Simulation summary

crystal, symmetry, system, theory, remark, density of states within about 0.2 eV of the Fermi energy [states/eV per atom]
Ca4Rh2Zn3, C2/m, "(001) surface, 13.1 Å film", r2SCAN meta-GGA, doubtful, 0.593